With PBEsol, we obtain for triclinic Ba4SnGe3O12 in P1 ((001) biaxial strain, ε_∥ = +2%, ε_⊥ = 0) a calculated energy band gap of 2.8 eV.

With HSE06, we obtain for In3Al3N4As2 in P3m1 a D(E) averaged from about 0.4 eV below to about 0.4 eV above E_F of 0.106 states/eV per atom.

With MACE-MPA-0 (machine-learned potential), we obtain for cubic Ni11Si5 in Pm-3m an enthalpy of formation of -0.4 eV atom⁻¹.

Calculations on trigonal Mo2Re2S7Se in P3m1 (pressurized to 0.5 GPa) with rVV10 yield a D(E) averaged from about 0.4 eV below to about 0.4 eV above E_F of 0.559 states/eV per atom.

With AM05, we obtain for Mg3Y2CuAu in C2 (C2 order) (remark: doubtful: it includes the strain energy of another functional's geometry) an energy relative to the ordered Amm2 structure of 4.904 meV/atom.

Calculations on orthorhombic C2HCl5 in Pnma (pressurized to 1.5 GPa) with optB88-vdW yield a hole effective mass (harmonic mean over directions) of 2.622 m_0.

With rVV10, we obtain for Ge2H12B2N2 in P21/c an electron band mass of 0.81 m_0.

Calculations on cubic MgNbRuAl in F-43m with PBEsol yield a Voigt–Reuss–Hill shear modulus of 71.98 GPa, a Hill-averaged Young's modulus of 188.6 GPa, a single-crystal elastic constant C11 of 217.3 GPa, a single-crystal elastic constant C12 of 139.2 GPa and a single-crystal elastic constant C44 of 108.3 GPa.

With r2SCAN, we obtain for rhombohedral NpB2C in R-3m a total magnetic moment per atom of 0.8 μ_B/atom.

Calculations on monoclinic W2Mo2SeTe7 in Cm with HSE06 yield a calculated smallest direct gap of 1.254 eV.

Calculations on V6Ni3Pt in Amm2 (at 8 GPa) with r2SCAN yield a cell parameter a of 3.583 Å, a cell parameter along the b axis of 3.525 Å, a unit cell dimension c of 19.14 Å, a ρ of 9.297 g/cm3 and a mean distance to the closest neighbouring atom of 2.512 Å.

Calculations on WO3 in P6322 with TASK yield a median of the optical transition energies of 4.929 eV.